Simulation summary

Sc4HfCo5 in P4/mmm, ion: H, by: interstitial, directions: 3; r2SCAN (on a learned potential's structures, which DFT didn't relax again where its forces were small, with any size correction from that potential's own relaxations); 3D migration barrier of interstitial H 1.287 eV
K$_{3}$TaO$_{8}$ in I$\bar{4}$2m, tetragonal; r2SCAN (on a learned potential's structures, which DFT didn't relax again where its forces were small, with any size correction from that potential's own relaxations); 3D migration barrier of interstitial H 1.45 eV
BaSi2B2O8 in Pnma; r2SCAN (on a learned potential's structures, which DFT didn't relax again where its forces were small, with any size correction from that potential's own relaxations); 3D migration barrier of interstitial H 1.083 eV
scheelite-type VSmO$_{4}$; r2SCAN (on a learned potential's structures, which DFT didn't relax again where its forces were small, with any size correction from that potential's own relaxations); 3D migration barrier of interstitial H 0.546 eV